DFT results

crystal, symmetry, theory, remark, result
In2Ga3Al2P7, R3m, HSE06, -, calculated bandgap energy 1.89 eV
Co7Ag, Fm-3m, MACE-MPA-0 (machine-learned potential), without LO-TO splitting, highest Γ-point phonon frequency 275 cm⁻¹